SrPd2Tl2 [No. 139] (wavelength: 633, thickness: 10) was studied in PBEsol, from the optical spectrum, where its free-carrier plasma energy equals 4.89 eV.

CaMgIn6 [No. 225] (wavelength: 532, thickness: 10) was studied in PBEsol, from the optical spectrum, where its free-carrier plasma energy equals 7.53 eV.

Within r²SCAN, from the optical spectrum, Mg2GaB2 [P63/mmc] (wavelength: 830, thickness: 10) is found to have a free-carrier plasma energy of 6.32 eV.

Within r²SCAN+rVV10, from the optical spectrum, Y2PCl2 [No. 166] is found to have a free-carrier plasma energy of 3.53 eV.

Within r²SCAN, from the optical spectrum, CaGa3 [No. 221] is found to have a free-carrier plasma energy of 7.71 eV.

Within PBEsol, from the optical spectrum, ScCo2Ge2 [I4/mmm] (wavelength: 633, thickness: 10) is found to have a free-carrier plasma energy of 3.77 eV.

PtCdSb [No. 216] was studied in r²SCAN, from the optical spectrum, where its free-carrier plasma energy equals 6.14 eV.

Within r²SCAN, from the optical spectrum, ZrCl [No. 164] is found to have a free-carrier plasma energy of 2.35 eV.

Zr2SbP [P63/mmc] was studied in r²SCAN, from the optical spectrum, where its free-carrier plasma energy equals 2.52 eV.

Within r²SCAN, from the optical spectrum, ordered Ta0.5Nb0.5B2 [No. 71] (wavelength: 633, thickness: 10) is found to have a free-carrier plasma energy of 8.42 eV.

Within r²SCAN, from the optical spectrum, LuNiBN [No. 129] is found to have a free-carrier plasma energy of 4.45 eV.

Within r²SCAN, from the optical spectrum, YCoSi2 [No. 63] is found to have a free-carrier plasma energy of 4.70 eV.